DFT results

Within MACE-MPA-0 (machine-learned potential), MgZnSiO4 [Imma] is found to have an isotropic shear modulus μ (Hill approximation) of 87.67 GPa, a polycrystalline Young's modulus (Hill) of 224.0 GPa, a polycrystalline Poisson's ratio ν (Hill average) of 0.277, a vL (polycrystal) of 8.104 km/s, a S-wave velocity of the polycrystalline material of 4.497 km/s and a Debye temperature ΘD from the average sound velocity of 693.5 K. Hg5ZnSe3Te3 [Cm] was studied in Stillinger-Weber (force field), where its isotropic shear modulus μ (Hill approximation) equals 17.62 GPa, its polycrystalline Young's modulus (Hill) equals 47.26 GPa, its maximum zone-centre vibrational frequency of the computational cell equals 283.0 cm⁻¹, its polycrystalline Poisson's ratio ν (Hill average) equals 0.341, its vL (polycrystal) equals 3.060 km/s and its S-wave velocity of the polycrystalline material equals 1.502 km/s. tetragonal ordered Si0.25Ge0.75 [P-4m2] was studied in Tersoff (force field), where its isotropic shear modulus μ (Hill approximation) equals 57.42 GPa, its polycrystalline Young's modulus (Hill) equals 139.3 GPa, its ΔE_mix vs. Fd-3m Si and Fd-3m Ge equals 6.123 meV/atom, its polycrystalline Poisson's ratio ν (Hill average) equals 0.213, its vL (polycrystal) equals 5.816 km/s and its S-wave velocity of the polycrystalline material equals 3.512 km/s. orthorhombic Mn3Co3Ge2 [Amm2] was studied in PET-OMat-S (machine-learned potential), where its isotropic shear modulus μ (Hill approximation) equals 53.75 GPa, its polycrystalline Young's modulus (Hill) equals 141.1 GPa and its polycrystalline Poisson's ratio ν (Hill average) equals 0.312.